First-principles data

DFT-PBE gives Cs₇K₅In₂As₆ in Pm (remark: doubtful: the cell and its end members may not have kept one structure) an energy relative to the composition-weighted average of Cs₆InAs₃ and K₆InAs₃ in their P21/m forms of 12.48 meV atom⁻¹.